{"compound": "Mg4La2PtPd intermetallic", "space_group": "Amm2, no. 38", "method": "DFT (PBEsol)", "formation energy per atom [eV/atom]": -0.6}
{"compound": "AgSbO2", "space_group": "P2_1/m, no. 11", "method": "r2SCAN meta-GGA", "formation energy per atom [eV/atom]": -1.0}